Calculations on Mg2MnTaO6 [P1] (T/K = 300) with r²SCAN+U yield a frequency ω at which the normalized cumulative κ_L of 100 nm grains reaches 50% of 88 cm-1 and a frequency ω at which the normalized cumulative κ_L of 100 nm grains reaches 90% of 296 cm-1.
With r²SCAN+U, we obtain for UVO5 [Pbcm] (T/K = 600) a frequency ω at which the normalized cumulative κ_L of 100 nm grains reaches 50% of 80 cm-1 and a frequency ω at which the normalized cumulative κ_L of 100 nm grains reaches 90% of 361 cm-1.